Computed values

[PBEsol] LaMnRhGe₂ in No. 119, neutral manganese on the rhodium site, 30-atom cell: electronic density of states near the Fermi level (within about 0.4 eV) = 0.631 states/eV per atom, spin polarization near E_F = -3.70 %, net spin magnetic moment per cell = 0.471 μ_B, maximum spin magnetic moment on a single atom = 2.667 μ_B
[LDA] VNi₁₂Sb₃ in No. 123, aluminum dopant on a nickel site (site 5 of 5), 8.33% Al: electronic density of states near the Fermi level (within about 0.4 eV) = 0.802 states/eV per atom
[vdW-DF-cx] Ta₂WMoS₈ in No. 187, antimony dopant on a tungsten site, 1 in 4 (remark: doubtful: the cells may differ in a second way, such as a distortion that only some of them made, so their differences needn't come from the stated change): electronic density of states near the Fermi level (within about 0.4 eV) = 0.394 states/eV per atom
[AM05] TiMo₂Al₂ in No. 127, neutral boron at an interstitial site, 30-atom cell: electronic density of states near the Fermi level (within about 0.4 eV) = 0.532 states/eV per atom
[r2SCAN+rVV10] Mn₃FeP₂ in No. 6, chromium dopant on an iron site, 1 in 4 (remark: doubtful: the run may have ended in a false, metastable or unconverged electronic or spin state): electronic density of states near the Fermi level (within about 0.4 eV) = 0.626 states/eV per atom, spin polarization near E_F = 1.18 %, net spin magnetic moment per cell = 9.662 μ_B
[r2SCAN+SOC] In3AlP4 in R-3m, neutral P vacancy (next to 3 Al and 3 In), 32-atom cell: electronic density of states near the Fermi level (within about 0.4 eV) = 0.289 states/eV per atom
[r2SCAN] Hf₃Zr₂Ge₃ in No. 193, titanium dopant on a zirconium site, 1 in 8: electronic density of states near the Fermi level (within about 0.4 eV) = 0.477 states/eV per atom
[HSE06] inverse spinel nickel cobalt oxide in No. 74: electronic density of states near the Fermi level (within about 0.4 eV) = 0.002 states/eV per atom, maximum spin magnetic moment on a single atom = 2.560 μ_B
[HSE06] CaMg6Cu6 in C2/m: electronic density of states near the Fermi level (within about 0.4 eV) = 0.335 states/eV per atom
[r2SCAN+rVV10] TaNi₂Al₃ in No. 123: electronic density of states near the Fermi level (within about 0.4 eV) = 0.378 states/eV per atom
[HSE06] MgNi2Al in Fm-3m, neutral C interstitial, 32-atom cell: electronic density of states near the Fermi level (within about 0.4 eV) = 0.318 states/eV per atom
[r2SCAN] Ir₂Co₃NiAl₂ in No. 47: electronic density of states near the Fermi level (within about 0.4 eV) = 0.590 states/eV per atom, spin polarization near E_F = -45.35 %, maximum spin magnetic moment on a single atom = 1.875 μ_B
[HSE06] AuBi2As in R3m: electronic density of states near the Fermi level (within about 0.4 eV) = 0.367 states/eV per atom
[HSE06] Ba₂NiOsO₆ in No. 225, lanthanum dopant on a barium site, 1 in 8 (remark: doubtful: the run may have ended in a false, metastable or unconverged electronic or spin state): electronic density of states near the Fermi level (within about 0.4 eV) = 0.099 states/eV per atom
[N12] MgCo₆GaC₂ in No. 225, neutral vacancy on the gallium sublattice, 40-atom cell: electronic density of states near the Fermi level (within about 0.4 eV) = 0.917 states/eV per atom, spin polarization near E_F = -25.28 %, net spin magnetic moment per cell = 7.934 μ_B, maximum spin magnetic moment on a single atom = 0.425 μ_B
[HSE06] V₅Cu in No. 12, zinc dopant on a copper site, 1 in 4: electronic density of states near the Fermi level (within about 0.4 eV) = 0.685 states/eV per atom
[PBEsol] Sc₅SbTe₅ in No. 2, neutral tellurium on the scandium site (site 2 of 3), 33-atom cell: electronic density of states near the Fermi level (within about 0.4 eV) = 0.328 states/eV per atom
[PBEsol] Y₄AlZn₅ in No. 38: electronic density of states near the Fermi level (within about 0.4 eV) = 0.833 states/eV per atom, alloy formation enthalpy from the Cmcm parent compounds Y₂Al₃ and Y₂Zn₃ = -4.840 meV per atom
[r2SCAN] BaPd₅ in No. 191: electronic density of states near the Fermi level (within about 0.4 eV) = 0.826 states/eV per atom
[HSE06] Co4NiSi10 in I4/mmm, Ir substituting for Co (site 2 of 2), 12.5% Ir: electronic density of states near the Fermi level (within about 0.4 eV) = 0.206 states/eV per atom
[BEEF-vdW] Zr₃CN₂ in No. 187, fluorine dopant on a nitrogen site (site 1 of 2), 1 in 12 (remark: doubtful: the average over energy may be far from the value at the Fermi level itself, and can even change the other way): electronic density of states near the Fermi level (within about 0.4 eV) = 0.279 states/eV per atom
[rVV10] Ni₇Ag₂ in No. 162, neutral nickel on the silver site, 27-atom cell: electronic density of states near the Fermi level (within about 0.4 eV) = 1.461 states/eV per atom, spin polarization near E_F = -62.39 %, net spin magnetic moment per cell = 12.52 μ_B, maximum spin magnetic moment on a single atom = 0.629 μ_B
[r2SCAN] Mo2C in P-31m: electronic density of states near the Fermi level (within about 0.4 eV) = 0.620 states/eV per atom
[r2SCAN+rVV10] Pt2Al in Pnma, Mn substituting for Pt (site 1 of 2), 1 in 16: electronic density of states near the Fermi level (within about 0.4 eV) = 0.319 states/eV per atom, spin polarization near E_F = 0.72 %, net spin magnetic moment per cell = 4.485 μ_B, maximum spin magnetic moment on a single atom = 4.113 μ_B
[r2SCAN] SrLaTeSe in No. 160, neutral vacancy on the selenium sublattice, 28-atom cell: electronic density of states near the Fermi level (within about 0.4 eV) = 0.508 states/eV per atom
[r2SCAN] BaCuCrAs₂ in No. 119, neutral chromium on the arsenic site, 25-atom cell: electronic density of states near the Fermi level (within about 0.4 eV) = 0.429 states/eV per atom, spin polarization near E_F = 70.87 %, net spin magnetic moment per cell = 20.35 μ_B, maximum spin magnetic moment on a single atom = 3.940 μ_B
[PBEsol] Pd₂In₃ in No. 164: electronic density of states near the Fermi level (within about 0.4 eV) = 0.286 states/eV per atom
[r2SCAN] Ca₂MgZn₃ in No. 166: electronic density of states near the Fermi level (within about 0.4 eV) = 0.547 states/eV per atom
[HISS] Zr₆NO₂ in No. 58, neutral interstitial nitrogen, 36-atom cell: electronic density of states near the Fermi level (within about 0.4 eV) = 0.313 states/eV per atom
[r2SCAN] Ti₃GeN in No. 63, neutral vacancy on the nitrogen sublattice, 30-atom cell: electronic density of states near the Fermi level (within about 0.4 eV) = 0.604 states/eV per atom
[PBEsol] CaLaPt4Sn2 in P-6m2: electronic density of states near the Fermi level (within about 0.4 eV) = 0.503 states/eV per atom
[r2SCAN+SOC] Mg₄Pd₂Ag₃ in No. 164: electronic density of states near the Fermi level (within about 0.4 eV) = 0.334 states/eV per atom